Q: What does r²SCAN give for K3SiTe3 (space group C2/m)?
A: The magnetic moment per atom is 0.0 μB/atom.

Q: What does r²SCAN give for rhombohedral BiCd3O6 (space group R-3, #148)?
A: The bulk modulus B is 113 GPa.